DFT (r2SCAN) gives β-LiPb [Pm-3m] an absorption cross section per unit volume of a small sphere in water from 400 to 700 nm of 6.4 μm²/μm³ and an absorption cross section per unit volume of a small sphere in water from 700 to 1350 nm of 0.36 μm²/μm³.
DFT (r2SCAN) gives cubic rubidium sodium cadmium fluoride (Rb2NaCdF6) [Fm-3m] an absorption cross section per unit volume of a small sphere in water from 400 to 700 nm of 13 μm²/μm³ and an absorption cross section per unit volume of a small sphere in water from 700 to 1350 nm of 7.9 μm²/μm³.